First-principles data

## sodium palladium selenide Na₂PdSe₂ (Cmc2₁, No. 36), gap: own, wavelength: 589, thickness: 500
r2SCAN with independent particles and r2SCAN's gap, where absorption reaches 1 per μm results
remark: by direct transitions alone, 0.51 eV above the indirect gap
photon energy at which absorption reaches 1 per μm: 1.43 eV

## potassium zinc phosphide K₄ZnP₂ (R3̄m, No. 166)
r2SCAN+rVV10 with independent particles and HSE06's gap, where absorption reaches 1 per μm results
remark: by direct transitions alone, 0.79 eV above the indirect gap
photon energy at which absorption reaches 1 per μm: 2.47 eV